According to HISS, Sb on La's site in hexagonal La2O3 (P-3m1) (net spin 1 μB at charge -1 and 0 μB at charge -2, in a metastable form at charge -2) (remark: one charge is never the lowest (negative U); this method missed its lab check) has a transition level above valence band (-1/-2) of 4.33 eV and a transition level below conduction band (-1/-2) of 1.56 eV. At the DD-r²SCAN level, C(i)–Pt(Si) in diamond cubic elemental silicon (spin magnetic moments of 0 and 1 μB in charge states 0 and -1, respectively, metastable in charge state 0) (remark: the same atoms are lower as another defect) shows a transition level above valence band (0/-1) of 0.43 eV and a transition level below conduction band (0/-1) of 0.72 eV.